DFT results

r²SCAN with HSE06 band edges run on YAG garnet, Mo interstitial (remark: a lower state may be missing; an unsure finite-size correction) finished: zero-phonon line for electron capture in charge state +4 = 3.57 eV, Franck–Condon shift for electron capture at charge +4 = 1.13 eV, average phonon energy for electron capture in charge state +4 = 80 meV, lower limit on the Huang–Rhys factor for electron capture by a center of charge +4 = 14.0, classical barrier for nonradiative electron capture in the +4 charge state = 1.32 eV, spectral width of the emission at room temperature (e⁻ capture, initial q = +4) = 0.74 eV
hybrid DFT (HSE06) run on α-germanium, substitutional Br dopant (remark: an unsure finite-size correction; a charge may not be stable; this method missed its lab check on levels) finished: 0–0 transition energy for hole capture starting from charge state 0 = 0.45 eV, Franck–Condon relaxation energy on hole trapping by the 0 charge state = 0.25 eV, mean phonon energy of the q → q + 1 hole-capture transition with q = 0 = 16 meV, crossing-point barrier for nonradiative multiphonon hole capture by the center in charge state 0 = 0.04 eV
r²SCAN+rVV10 with HSE06 band edges run on ZnTe (zinc telluride) (F-43m, #216), Cu interstitial (remark: a lower state may be missing; the guest may have taken a host atom's site) finished: 0–0 transition energy for hole capture starting from charge state -1 = 1.76 eV, Franck–Condon relaxation energy on hole trapping by the -1 charge state = 0.17 eV, mean phonon energy of the q → q + 1 hole-capture transition with q = -1 = 19 meV, lower bound on the electron–phonon coupling strength (Huang–Rhys S) for hole capture at defect charge -1 = 8.9, crossing-point barrier for nonradiative multiphonon hole capture by the center in charge state -1 = 3.73 eV, 300 K emission peak width (FWHM) for capture of a VBM hole by the -1 charge state = 0.23 eV
DD-RSH-CAM run on beta-silicon nitride, Mg interstitial (remark: a lower state may be missing; this method missed its lab check on levels) finished: 0–0 transition energy for hole capture starting from charge state +1 = 4.86 eV, Franck–Condon relaxation energy on hole trapping by the +1 charge state = 0.84 eV, mean phonon energy of the q → q + 1 hole-capture transition with q = +1 = 76 meV, lower bound on the electron–phonon coupling strength (Huang–Rhys S) for hole capture at defect charge +1 = 11.1, crossing-point barrier for nonradiative multiphonon hole capture by the center in charge state +1 = 4.79 eV, PL band maximum ħω_max for radiative capture of a VBM hole in charge state +1 = 4.02 eV